Calculated properties

We ran HSE06 on the (110) face of zinc blende BP (film thickness 4.8 Å) (remark: doubtful: the step to a band edge, which was taken from another method's bands, may not hold here) and found that its ionization potential (IP) is 6.14 eV.
When a freestanding sheet of ordered GaTeCl0.5I0.5 [P2/m] (3 ML) is calculated with PBE+D3(BJ) (remark: doubtful), the ionization potential (IP) is 6.00 eV.
As measured, AlN (P63mc) has an ionisation energy of 9.5 eV (air-exposed epitaxial film, unchanged after sputter and anneal, synchrotron ARUPS). We ran PBE+D4 on the (10-10) face of wurtzite AlN (film thickness 13.5 Å) and found that its ionization potential (IP) is 5.60 eV.
We ran HSE06@PBE on a sheet of YBi2SbS6 [Cm] (2 layers) (remark: doubtful) and found that its ionization potential (IP) is 6.00 eV.